Calculated properties

K3SbSe3 (P213), (210) surface, ending in Sb over K and Se
functional: r2SCAN+rVV10
E − E_VBM of occupied surface states: 0.69 eV
empty surface state depth below EC: 0.70 eV
average surface stress (fxx + fyy)/2 (positive in tension): 0.1 N/m